First-principles data

α-cristobalite SiO2(101) with 4.9 single silanols per nm², band of the torsion of OH bonded to Si (mixed with the bend of OH bonded to Hf; the lower in wavenumber of 2 such; one mode per cell) at the reacting site after the step Hf-O-H* + InMe3 → Hf-O-InMe2* + CH4 (earlier: HfCl4 binds at O-H and loses Cl as HCl, then H2O replaces the grafted group's Cl with OH, releasing HCl (three times)), 1.6 nm² cell by DFT (PBEsol) (remark: not checked against measurements; noisy force constants; the product may have lower forms; rough, from few k-points) -> infrared intensity per cell, sum of the two in-plane polarizations 150 km/mol